First-principles data

Compound	Symmetry	Case	Functional	Result
Ag8In7CmTe12Se4	P1, No. 1	-	r2SCAN+rVV10	volume per atom 32 Å^3/atom
Ba2ZnO2Te	P4/mmm, No. 123	-	HSEsol	computed band gap 0.8 eV
Ca5Tb4Ge10	Amm2	-	r2SCAN	volume per atom 23 Å^3/atom
Na15CuSi16O16N16	P1	-	r2SCAN	total magnetic moment per atom 0.0 μB per atom
magnesium zinc ruthenium fluoride Mg10Zn5RuF32	Pmmm, No. 47	-	HSE06	computed band gap 3.1 eV
scandium titanium nitride ScTi4N5	Immm, No. 71	(010) surface plane	the study of adsorption in HSE06 (starting from r2SCAN's structures)	OH adsorption energy (HSE06) -1.18 eV; E_ads(Cl) from HSE06 -2.03 eV; atomic chlorine adsorption energy minus OH adsorption energy with the HSE06 hybrid functional -0.85 eV
sodium cadmium tin selenide Na2CdSnSe4	I-4, No. 82	-	HSE06	computed band gap 2.3 eV
potassium nickel sulfide K2NiS2	Immm, No. 71	-	r2SCAN	K0 40 GPa